Within binary-encounter-Bethe (BEB) theory on G0W0 levels//ωB97X-D3(BJ), gaseous LaCl2(NMe2) (name: dichloro(dimethylamido)lanthanum) (remark: not checked against measurements) is found to have a total electron-impact ionization cross section Q_ion(10 eV) of 0.226 Å², a total electron-impact ionization cross section Q_ion(12 eV) of 1.28 Å², a total electron-impact ionization cross section Q_ion(15 eV) of 4.30 Å², a total electron-impact ionization cross section Q_ion(20 eV) of 9.17 Å², a total electron-impact ionization cross section Q_ion(30 eV) of 15.6 Å² and a total electron-impact ionization cross section Q_ion(50 eV) of 20.7 Å². Interstitial H paired with interstitial N in Ru (#194) (supercell of 96 sites, pair distance 3.51 Å, 1 shared host neighbour, H with 6 and N with 6 neighbouring Ru) was studied in PBEsol on rescaled r2SCAN geometries (remark: not checked against measurements), where its binding energy (positive for attraction) equals -0.052 eV. Within RPBE, Ag diffusing along the Σ11 (113)[1-10] STGB of fcc Cu (remark: the same calculation in r2SCAN missed its lab check) is found to have a relative stability of substitutional Ag (energy above the lowest-energy Ag state there) of 0.00 eV and an energy of the Ag–vacancy complex on Cu sites above the most stable Ag configuration there of 0.58 eV. Within optB88-vdW//rev-vdW-DF2, the reaction CF3C(O)2CHC(CF3)O* → hfac* + O* on Rh(100) (hfac: hexafluoroacetylacetonate) (remark: not checked against measurements) is found to have a ΔE_rxn (species adsorbed separately) of -0.66 eV.